CdGeHf2Cl12 (space group R-3m) by DFT-LDA (remark: doubtful: it includes the strain energy of another functional's geometry) -> E_mix (ref. CdHfCl6 and GeHfCl6, both R-3m) -1.033 meV/atom